First-principles data

When WFeCo$_6$ (space group I4/mmm) (on the lattice of WFeIr6) is calculated with HSE06 (remark: doubtful: the cell isn't fully relaxed), the magnetic moment per atom is 1.70 μB/atom.
We ran mTASK on Na$_2$CdBr$_4$ (space group Cmmm) (-2.25% uniaxial strain along [001], other dimensions held) and found that its strong optical absorption onset E$_{onset}$ at 10 μm⁻¹ is 5.949 eV, its reflectance at 589 nm is 5.557 %, its refractive index at 589 nm is 1.617, its 589 nm extinction coefficient is 0.000, its refractive index at 193 nm is 2.024 and its 193 nm extinction coefficient is 0.299.
When Mn$_3$Cu$_2$Mg$_3$ (space group Immm) is calculated with PBEsol+DMFT, the largest long-lived d-shell local moment in the paramagnetic state is 3.661 Bohr magnetons and the largest unscreened (instantaneous) d-shell local moment is 3.747 Bohr magnetons.
We ran HSE03 on Ta$_5$Rh (space group Cmmm) (+1% uniaxial strain along [100]) and found that its DOS near E$_F$ (about ±0.2 eV) is 0.596 states/eV per atom, its strain energy E$_s$ is 0.998 meV per atom and its uniaxial stress (tension positive) is 1.572 GPa.
When Ir$_5$Ni (space group Cmmm) is calculated with PBEsol, the crystal density is 20.77 g/cm3, the mean nearest-neighbour distance is 2.651 Å, the length of lattice vector a is 3.796 Å, the length of lattice vector b is 11.38 Å, the lattice constant c is 3.773 Å and the ⟨d$_{NN}$⟩ (Ir site, 12-fold coordination) is 2.679 Å.
When RuIr$_3$O$_8$ (space group Immm) is calculated with LDA (remark: doubtful: it includes the strain energy of another functional's geometry), the ΔH$_f$ is -1.26 eV per atom.
We ran CHGNet 0.3.0 (machine-learned potential) on Cu$_2$CoAlO$_4$ (space group P-3m1) and found that its elastic modulus C$_{44}$ is 16.99 GPa, its Poisson's ratio (Hill) is 0.376, its longitudinal wave speed c$_L$ in a polycrystal is 5.881 km/s, its polycrystalline shear wave velocity is 2.625 km/s and its elastic-constant Debye temperature T$_D$ is 406.1 K.
When Fe3As (space group P63/mmc) (spins 120° order) is calculated with PBEsol, the DOS near E$_F$ (about ±0.2 eV) is 1.529 states/eV per atom and the largest atomic spin magnetic moment is 1.470 Bohr magnetons.
When Cs2PbGe2Te4 (space group C2/m) is calculated with r2SCAN, the length of lattice vector a is 18.57 Å, the length of lattice vector b is 4.320 Å, the lattice constant c is 9.580 Å, the crystal density is 5.480 g/cm3, the mean nearest-neighbour distance is 3.039 Å and the angle between the a and c axes of the conventional cell is 117.1 °.
When ZrAl3-type Pd3In (space group I4/mmm) (+1.5% uniaxial strain along [001]) is calculated with r2SCAN (remark: doubtful: the average over energy may be far from the value at the Fermi level itself, and can even change the other way), the DOS near E$_F$ (about ±0.2 eV) is 0.364 states/eV per atom.
When Mn$_7$LiCu$_4$ (space group Pmm2) is calculated with PBEsol (remark: doubtful), the average volume per atom is 11.2 A^3/atom.
We ran PBEsol on H$_8$NC$_3$Cl (space group P2$_1$/c) (+2.4% uniaxial strain along [010], other dimensions held) and found that its static k value is 4.2.